tetragonal (P42/nmc) HfO2 with Ba on 6.25% of the cation sites and compensating vacancies on 3.12% of the O sites, clamped to the polar phase's (111) plane at +2% biaxial strain, in its own lowest orientation, one quasi-random Hf30Ba2O62 cell / HSE06 on r2SCAN+rVV10 geometries (remark: not checked against measurements; the tetragonal cell is distorted, and is tetragonal only on average) / theoretical band gap E_g (counting any defect levels): 5.74 eV
bare monoclinic HfO2(001), surface O atom (bonded to 2 Hf; level with the adsorbate-free surface's top heavy atom) beside intact adsorbed SiMe2(NMe2)2, coverage 0.95 per nm² / r2SCAN on r2SCAN+rVV10 geometries (remark: the surface is metastable, as it has a lower form; a bond of the surface opens) / initial-state Bader charge of O (no core hole): -1.25 e / O Bader charge (core-hole state, incl. hole charge): -0.75 e
V_O with added H near the a-Al2O3/a-SiO2 interface, 1.7 Å into the amorphous SiO2 from interface 1 / HISS (remark: one site in one model; not checked against measurements) / DFT reaction energy of passivation against H2 molecules, E_F at mid-gap in amorphous Al2O3 (negative values exothermic): -1.57 eV
HfCp(NMe2)3 adsorbed on hydroxylated β-Ga2O3(010), with 5.8 terminal OH and 5.8 bridging OH per nm², coverage 0.73 per nm², intact / r2SCAN+rVV10 (remark: not checked against measurements; at best metastable, as a reacted form is lower in r2SCAN+rVV10) / energy of adsorption, negative when adsorption is favorable: -1.27 eV